{"formula": "amorphous InGaZnO4 with a low mass density of 5.53 g cm⁻³", "case": "Ga atom (bonded to 4 O; 3.01 Å from the defect) at interstitial H (charge -1; as a hydroxyl; nearest metals Zn at 2.5 Å, Ga at 2.6 Å, In at 2.7 Å, Zn at 2.8 Å and Ga at 3.0 Å)", "xc": "LAK on r2SCAN geometries", "remark": "such values missed their lab check; a learned potential made the glass; the structure isn't a minimum in HSE06; metals trap two of the electrons, and in HSE06 such forms are almost never as stable as charge +1; includes a lasting rearrangement of the glass; the sign means little, as η is near 1", "C_Q (e²qQ/h) of ⁷¹Ga [MHz]": -15.8}